gas-phase dissociative electron attachment e⁻ + SnMe2(OH)2 → SnMe2(OH)⁻ + OH
functional: CCSD(T)//ωB97X-D3(BJ)
remark: not checked against measurements
thermodynamic threshold energy at 0 K: 2.22 eV

the gas-phase dissociative electron attachment e⁻ + Mo(CO)3(PH3) → Mo(CO)2(PH3)⁻ + CO
functional: r2SCAN-D4//ωB97X-D3(BJ)
remark: not checked against measurements
thermodynamic threshold energy at 0 K: 1.09 eV

gas-phase ion-pair formation e⁻ + Ru(chd)(CO)3 → Ru(chd)(CO)2⁻ + CO⁺ + e⁻, chd: 1,3-cyclohexadiene
functional: r2SCAN-D4//ωB97X-D3(BJ)
remark: not checked against measurements
thermodynamic threshold energy at 0 K: 14.36 eV

the gas-phase dissociative ionization e⁻ + CrO2I2 → CrOI2⁺ + O + 2 e⁻
functional: r2SCAN-D4//ωB97X-D3(BJ)
remark: not checked against measurements; the double hybrid and the other functionals disagree; a ground state's spin is unsure
thermodynamic threshold energy at 0 K: 14.34 eV